Calculated properties

With PET-OMat-S (machine-learned potential), we obtain for a 2D sheet of Ti3TeS2Se3 (remark: doubtful: the cell and its end members may not have kept one structure) a ΔE_mix vs. isostructural 2D TiSSe and 2D TiTeSe of 6.886 meV/atom.